Calculated properties

Within r²SCAN+SOC, the (11-20) surface of Mg8ScPt6 in R-3 (7.7 Å film) is found to have a calculated band gap of 0.00 eV.
Within DFT-HSE06, Ti3Mo5(010) in C2/m, monoclinic (11.2 Å slab) is found to have a calculated band gap of 0.00 eV.
Within r²SCAN+SOC, a neutral Pd-site vacancy (V_{Pd}) in MgPt6Pd in Fm-3m, cubic (32-atom cell, chemical potentials of the pure elements) (remark: doubtful) is found to have a defect formation energy of 1.42 eV.
Within DFT (LDA), La4CoCl5(100) in C2/m, monoclinic (16.0 Å slab) is found to have an ionization energy of 2.90 eV.